Simulation summary

r2SCAN+rVV10 predicts that the reaction P-O + HCl → P-Cl + H-O of one molecule with one P-O bond in BPSG dielectric containing three boron and two phosphorus atoms per 14 silicon atoms (represented by Si₂₈B₆P₄O₇₅) (unreacted molecule beside a typical bond of length 1.57 Å, where the P under attack has 4 O neighbors and the departing O has 1 P and 1 Si, at 123° to the bond) (remark: the glass is a bond-switching model) has a r(P_attacked–O_leaving) of 1.56 Å, a P···Cl separation of the attacked centre and the guest molecule's Cl of 4.03 Å, a Cl–H distance (Cl from the molecule, H the transferred atom) of 1.34 Å and a distance between the leaving-group oxygen and the transferring hydrogen of 3.58 Å.